Computed values

Formula	Space group	Case	Method	Remark	Result
CaTi2Ir2	I4/mmm	(100) surface, 4.2 Å film	r2SCAN	-	average DOS within approximately ±0.2 eV of the Fermi level 0.907 states/eV per atom
MgRh2 (10-10)	P63/mmc	13.2 Å film	HSE06	-	electron work function 3.93 eV
Fe5Ge3	P63/mcm	Ni substituting for Fe (8-fold site), 1 in 20	r2SCAN	-	energy of substitution -0.26 eV
Fr2WF6	Fm-3m	neutral interstitial Fr (Fr_i), 36-atom cell, from the pure elements	revTPSS	doubtful: it includes the strain energy of another functional's geometry	ΔEf 0.48 eV
CaTl2Br4	C2/m	(001) surface, 15.8 Å film	LDA	doubtful: it includes the strain energy of another functional's geometry	specific surface energy 0.14 J/m2
Hf2PtSe3Te3	-	Br atom occupying a Se lattice site (Br_Se) (site 2 of 3) in a sheet, 1 in 9	LDA	-	calculated largest energy gap near the Fermi level 0.302 eV; calculated energy gap between occupied and unoccupied states 0.000 eV
Ag2In2TeS3	C2	-	r2SCAN	-	volume per atom 26.7 Å³ per atom
Ag2InSe2S	Cc	-	N12	-	average DOS within approximately ±0.4 eV of the Fermi level 0.558 states/eV per atom
GaAlN2 (010)	Pna21	15.7 Å film	LDA	-	electron affinity 3.55 eV
Mg5Y	-	(101)-oriented film, about 13 Å thick ({301} on the underlying tetragonal axes), with Ca for the outermost Mg	PBEsol	-	average nearest-neighbour interatomic distance 3.154 Å; separation of the outermost nuclei along the surface normal 13.36 Å; substituent–host nearest-neighbor distance in the film 3.320 Å
In6GaBi	P4/mmm	neutral interstitial Ga (Ga_i), 32-atom cell	LDA	-	average DOS within approximately ±0.4 eV of the Fermi level 0.446 states/eV per atom
CoRu3Cu2Al6	I4mm	-	PBEsol	doubtful	alloy formation enthalpy from the P4/mmm parent compounds Ru2CuAl3 and Co2CuAl3 11.01 meV atom⁻¹